| formula | space group | case | theory | remark | principal ¹⁹F hyperfine value (smallest in size) [MHz] | principal ¹⁹F hyperfine value (middle in size) [MHz] | principal ¹⁹F hyperfine value (largest in size) [MHz] | core-polarization part of the isotropic ¹⁹F hyperfine coupling [MHz] |
|---|---|---|---|---|---|---|---|---|
| beta-Ga2O3 | C2/m | Be on Ga's site next to F on O's site, charge +1, spin 1/2, on the Ga site with 4 O at a mean 1.84 Å and the O site with 3 Ga at a mean 1.91 Å, about C1 symmetry, nucleus: F with 1 Be at 1.71 Å, part of the defect, 2.63 Å from the atom with the most spin | DFT-HSE06 | in a test radical the isotropic part was over 25% off the all-electron value | -9.87 | -10.5 | 44.8 | -11.0 |
| HfSiO4 | I41/amd | Al on Si's site next to F on O's site, charge -1, spin 1/2, about Cs symmetry, nucleus: F with 1 Al at 1.74 Å and 2 Hf at 2.23 to 2.35 Å, part of the defect, 2.23 Å from the atom with the most spin | DFT-HSE06 | this charge is never the stable one; in a test radical the isotropic part was over 25% off the all-electron value | 31.4 | -32.6 | -35.5 | -9.87 |